Calculated properties

Compound  Symmetry  Case  Method  Remark  Result
intermetallic Ti$_{2}$AuZn$_{6}$  #65  -  r2SCAN  -  modulus of the gold nuclear quadrupole coupling e²Qq/h 101 MHz; max. NQR freq. (Au) 50.7 MHz
AgFeO4  P-1  -  r²SCAN+U  -  electron occupation of the 4d subshell per silver atom 9.3; occupied Ag 4d band centre relative to the VBM -3.77 eV; electron occupation of the 3d subshell per iron atom 5.7; occupied Fe 3d band centre relative to the VBM -5.67 eV; electron occupation of the 2p subshell per oxygen atom 4.7; occupied O 2p band centre relative to the VBM -3.62 eV
NbP(001) (I4$_{1}$md)/BaPdS$_{2}$(010) (Cmcm)  -  -  r²SCAN+rVV10  this method failed a lab check: work of separation  work of separation 0.54 J/m^2
intermetallic Y$_{2}$Fe$_{7}$  #166  -  r²SCAN + spin-orbit coupling  -  magnetocrystalline anisotropy K -0.53 MJ/m³; MAE -0.066 meV per magnetic atom
Ga$_{4}$SbAs$_{3}$  #215  H interstitial defect ($\mathrm{H_{i}}$), in the growth regime where the defect forms most readily  r²SCAN+rVV10 with HSE06 band edges  further charges may be stable  E$_{form}$ at the VBM (q = +1) 1.54 eV; E$_{form}$ at the VBM (q = -1) 2.56 eV
Rb2AmO3  C2/m  -  r2SCAN  -  electron occupation of the 4p subshell per rubidium atom 5.9; occupied Rb 4p band centre relative to the VBM -11.16 eV; electron occupation of the 6d subshell per americium atom 1.4; occupied Am 6d band centre relative to the VBM -3.22 eV; electron occupation of the 5f subshell per americium atom 5.9; occupied Am 5f band centre relative to the VBM -1.32 eV
K6OBr3  R-3c  -  r²SCAN+rVV10  -  ΔH$_{f}$ -1.54 eV/atom
strontium palladium gold nitride (Sr$_{6}$PdAu$_{2}$N)  #14  -  r2SCAN  -  V$_{zz}$ at the Au nucleus 8.11 ×10²¹ V/m²; Au-site field-gradient asymmetry parameter 0.55; modulus of the gold nuclear quadrupole coupling e²Qq/h 107 MHz; max. NQR freq. (Au) 56.3 MHz
calcium tin arsenide (Ca$_{2}$SnAs$_{2}$)  #127  -  r²SCAN+rVV10  -  luminous transmittance of a 10 nm thick film 41 %
eldfellite-type NaVS$_{2}$O$_{8}$  -  -  r²SCAN + spin-orbit coupling  -  orbital moment of V with magnetisation in the [0.31 −0.08 1] direction -0.037 Bohr magnetons; orbital moment of V with magnetisation in the [−0.01 1 0.05] direction -0.036 Bohr magnetons
iridium sulfide (Ir$_{2}$S$_{3}$)  #60  -  GW (G0W0@r²SCAN)  -  calculated band-gap energy 1.43 eV
intermetallic Sc$_{5}$Co$_{6}$Al  #65  -  r2SCAN  -  spin wave (SW) bandwidth W$_{SW}$ 487 meV; max. magnon speed 110 km s⁻¹; spin-wave velocity along the slowest direction 49 km s⁻¹